DFT results

Formula; Symmetry; System; Functional; Remark; Result
wurtzite ZnO; P63mc; P on O's site, charge -1; PBEsol (partly with r²SCAN force constants) + T-matrix; "not checked against measurements; the defect's scattering is probably a little low; a charged defect's resonance can depend on the cell's size; the change in the bonds probably reaches beyond the atoms calculated"; lowest resonant phonon-scattering frequency, sharp or broad, from the scattering phase shifts 2.4 THz
the second transition state in the aqueous oxidation of the Zn-Se bond of Zn(OH)(H2O)2-SeH (a cluster model of ZnSe) by Br2; -; "3 further explicit waters, etchant at 1 mol/L, multistep oxidation; at this point: Zn-Se breaks and Br-Br breaks"; ωB97M-V/SMD//B3LYP-D4; -; "Zn-Se Wiberg bond order (bond to the leaving group) 0.06; IAO charge on the central Zn atom 1.54 e; leaving-selenium IAO charge 0.04 e"
one chlorine atom introduced into the amorphous TiSi structure; -; one structural model, bottleneck (highest saddle) of the easiest percolating pathway, distances to Ti: 2.18, 2.24, 2.35 Å, zero-point energy neglected; r²SCAN; "not checked against measurements; a site's energy may be too low, if the glass itself settled; a most stable site has a host atom moved to another place, and a lower one may have been missed; one hop may have a higher saddle; for H in metallic glasses such barriers are mostly above the measured ones; a learned potential made the glass"; diffusion activation energy ED 3.08 eV
HfO2 + 6.25 at.% Sn (cation basis), orthorhombic Pbca, antipolar; -; epitaxially strained to the (111) plane of the polar phase at -2% biaxial strain, in its own lowest-energy orientation, single Hf30Sn2O64 SQS; r²SCAN+rVV10; -; "effective coordination number around Sn 6.8; average bond length of Sn 2.111 Å; effective coordination number around Hf 6.8; average bond length of Hf 2.120 Å; effective coordination number around O 3.4; average bond length of O 2.118 Å"
amorphous In-Ga-Zn-O (In:Ga:Zn = 2:1:2); -; "O atom (bonded to 2 In and 1 Ga; 3.48 Å from the defect) at an O vacancy (charge 0; the missing O was bonded to 2 In and 1 Zn; nearest metals In at 1.9 Å, Zn at 2.3 Å, Zn at 2.6 Å, In at 2.7 Å and Zn at 3.2 Å)"; r²SCAN; "not checked against measurements; a learned potential made the glass; it may ionize in a larger cell; with the core hole its sign may differ"; "O 1s binding energy shift in the initial-state approximation, relative to the O mean in the pristine film 0.34 eV; O 1s binding energy shift in the initial-state approximation, relative to the same atom without the defect -0.07 eV"
hexagonal La2O3; P-3m1; Cu on La's site, charge -1, spin 1/2, about Cs symmetry, nucleus: La with 7 O at 2.35 to 2.77 Å, 3.31 Å from the atom with the most spin, mean of 2 alike; HSE; "hardly checked against measurements for such a metal; the isotropic part lacks core polarization"; "smallest-magnitude principal value of the HFC tensor A(¹³⁹La) -3.33 MHz; intermediate-magnitude principal value of the ¹³⁹La hyperfine tensor -5.29 MHz; largest-magnitude principal value of the ¹³⁹La hyperfine tensor -5.93 MHz"
bixbyite indium(III) oxide; Ia-3; Ga_{In}–Ti_{In} pair, q = +1, 6-fold coordinated In site, host In–O bond lengths 2.13–2.23 Å; r²SCAN; -; "Bader effective charge of an individual O atom at a distance of 3.6 Å from the defect center -1.27 e; Bader effective charge of an individual In atom at a distance of 3.8 Å from the defect center 1.93 e; Bader effective charge of an individual O atom at a distance of 3.8 Å from the defect center -1.28 e; Bader effective charge of an individual O atom at a distance of 3.9 Å from the defect center -1.29 e; Bader effective charge of an individual O atom at a distance of 4.0 Å from the defect center -1.29 e; Bader effective charge of an individual In atom at a distance of 4.6 Å from the defect center 1.94 e"
AlN (P63mc) with C on 6.25% of the Al sites (3.0×10²¹ cm⁻³); -; periodic array of neutral dopants, at the undoped r2SCAN lattice, site symmetry m, no spin-orbit coupling; LAK on r²SCAN geometries; not checked against measurements; "calculated centroid of the lowest majority-spin in-gap impurity band above the VBM 0.61 eV; calculated onset of the lowest majority-spin impurity band in the gap relative to E_VBM 0.25 eV; calculated EIB,top − E_VBM for the lowest majority-spin in-gap impurity band 0.80 eV; degree of filling of the lowest majority-spin impurity band in the forbidden gap 100 %; C-projected weight of the lowest spin-majority gap impurity band 3 %; C neighbor projection of the lowest majority-spin in-gap impurity band 68 %"